Formula	Case	Functional	Remark	Electronic energy of the transition state relative to the separated reactants (2 Ge-O bonds form, Ge-Ge breaks and O-O breaks) [kJ/mol]
H2O2/HCl-mediated oxidation of the Ge-Ge bond of Ge(GeH3)3-GeH3 (cluster model for Ge) in water	3 additional explicit water molecules, 1 M preassociated etchant, single-step oxidation	ωB97M-V/SMD//B3LYP-D4	this method missed its lab check; probably too high, as this functional overestimates saddles with a long O-O bond	92.1